RPBE//rev-vdW-DF2 predicts that the reaction CH2C(C)CH2* → CH2CCH2* + C* on Mo/N-terminated β-Mo2N(001) (remark: not checked against measurements) has a reaction energy (each species adsorbed separately) of -0.09 eV.